tetragonal RhCoAl₂(110) slab (P4/mmm, No. 123), 8.3 Å film / WC / magnetization M 0.1 μB/atom
In3PAs2 (Imm2), (100) surface, 6.4 Å film / HSE06 / ionization potential 5.4 eV